Computed values

| Compound | Symmetry | Theory | Energy of formation [eV per atom] |
|---|---|---|---|
| HoAs2O4I | P4/mmm, No. 123 | DFT (r2SCAN) | -1.82 |